Computed values

## Zr₄TiZn (Cmmm, No. 65)
HSE06 results
N(E) within ~0.4 eV of E_F: 0.964 states/eV per atom